Simulation summary

crystal	space group	system	theory	remark	net spin on the atom (in its Voronoi cell) [electrons]
diamond cubic Si	Fd-3m	Cd on Si's site, charge 0, spin 1, about C3v symmetry, nucleus: Si with 3 Si at 2.31 to 2.34 Å and 1 Cd at 2.57 Å, with the most spin, mean of 3 alike	PBEsol on HSE06 geometries	the ground state is unsure	0.204